Simulation summary

DFT (r2SCAN) run on Y2Cu3Si (Fmmm) finished: mean Bader basin volume (Y) = 15.4 Å³, mean Bader basin volume (Cu) = 18.9 Å³, mean Bader basin volume (Si) = 22.8 Å³
DFT (r2SCAN) run on NiAlON (P4/nmm) finished: mean Bader basin volume (Ni) = 10.5 Å³, mean Bader basin volume (Al) = 3.8 Å³, mean Bader basin volume (O) = 14.6 Å³, mean Bader basin volume (N) = 11.9 Å³
DFT (r2SCAN) run on YAgZn2 (Fm-3m) finished: mean Bader basin volume (Y) = 15.4 Å³, mean Bader basin volume (Ag) = 21.6 Å³, mean Bader basin volume (Zn) = 18.1 Å³
DFT (r2SCAN) run on ScZr₂C₂ (Immm) finished: mean Bader basin volume (Sc) = 11.4 Å³, mean Bader basin volume (Zr) = 17.3 Å³, mean Bader basin volume (C) = 16.3 Å³
DFT (r2SCAN) run on WC-type VN finished: mean Bader basin volume (V) = 7.8 Å³, mean Bader basin volume (N) = 9.1 Å³
r²SCAN+U run on CrNbO₄ (C2/m) finished: mean Bader basin volume (Cr) = 7.6 Å³, mean Bader basin volume (Nb) = 9.9 Å³, mean Bader basin volume (O) = 13.9 Å³
DFT (r2SCAN) run on Li₃MnNp₃Se₈ (R-3m) finished: mean Bader basin volume (Li) = 4.0 Å³, mean Bader basin volume (Mn) = 12.1 Å³, mean Bader basin volume (Np) = 21.2 Å³, mean Bader basin volume (Se) = 35.1 Å³
r²SCAN+rVV10 run on C₁₇H₁₅BrO (P-1) finished: mean Bader basin volume (C) = 10.3 Å³, mean Bader basin volume (H) = 6.4 Å³, mean Bader basin volume (O) = 17.9 Å³, mean Bader basin volume (Br) = 35.1 Å³
DFT (r2SCAN) run on LaMgInSn (Pmmm) finished: mean Bader basin volume (La) = 24.6 Å³, mean Bader basin volume (Mg) = 11.0 Å³, mean Bader basin volume (In) = 34.2 Å³, mean Bader basin volume (Sn) = 37.7 Å³
r²SCAN+rVV10 run on KLiInBr₃ (P2₁/m) finished: mean Bader basin volume (K) = 21.5 Å³, mean Bader basin volume (Li) = 3.8 Å³, mean Bader basin volume (In) = 34.0 Å³, mean Bader basin volume (Br) = 41.6 Å³
DFT (r2SCAN) run on Pr₂AuP₃ (Pnma) finished: mean Bader basin volume (Pr) = 20.1 Å³, mean Bader basin volume (Au) = 22.9 Å³, mean Bader basin volume (P) = 23.8 Å³
DFT (r2SCAN) run on Pd5Pt2Cu5 (C2/m) finished: mean Bader basin volume (Pd) = 15.1 Å³, mean Bader basin volume (Pt) = 16.9 Å³, mean Bader basin volume (Cu) = 11.0 Å³